First-principles data

| compound | symmetry | system | theory | result |
|---|---|---|---|---|
| triclinic ZnCdMnNbO$_6$ | P1 | - | r²SCAN | theoretical band gap E$_g$ 0.92 eV |
| monoclinic tantalum tungsten oxide TaWO$_4$ | Cm | point defect v$_{W}^{×}$, 36-atom supercell | r2SCAN+D3(BJ) | DOS near E$_F$ (about ±0.4 eV) 0.248 states/eV per atom |
| Ti4Al | Imma | (100) surface, 8.8 Å film | r²SCAN | mean distance to the closest neighbouring atom 2.671 Å; film thickness measured between the outermost atomic centers 6.715 Å; minimum interatomic distance 2.553 Å |
| monoclinic yttrium aluminum silicide Y$_2$Al$_3$Si$_2$ | C2/m | (100) slab, film 5.0 angstroms in thickness | HSE06 | theoretical band gap E$_g$ 0.00 eV |